DFT results

When K2NiF4-type rubidium tetrachlorocadmate(211) surface is calculated with r2SCAN+rVV10, the E_surf is 0.29 J/m^2.

We ran r2SCAN, against HSE06's band edges on a H interstitial defect in Zn3Mg3Te3Se2S [P3m1] and found that its donor depth below Ec is 1.69 eV, its acceptor ionization energy is 0.45 eV, its min(ET − EV, EC − ET) for the deepest defect level is 0.45 eV and its formation energy of interstitial H⁺ with the Fermi level at the valence band maximum is 1.42 eV.

When Al4GaSc4La6BO24 [I-4c2] is calculated with HSE06, the ΔHf is -3.37 eV/atom.

When PtLaSb [F-43m] is calculated with r2SCAN, the ΔHf is -1.30 eV/atom.